Simulation summary

Bi<sub>2</sub>NdO<sub>4</sub>Cl [P4/mmm] was studied in BSE on r2SCAN, where its X-ray linear dichroism (XLD) at the chlorine K edge equals 0.10 Mb and its BSE core-exciton binding energy of the first Cl K-edge peak equals -2.9 eV.
Cs2TiCl6 [Fm-3m] was studied in BSE on r2SCAN, where its X-ray linear dichroism (XLD) at the chlorine K edge equals 0.00 Mb and its BSE core-exciton binding energy of the first Cl K-edge peak equals 2.4 eV.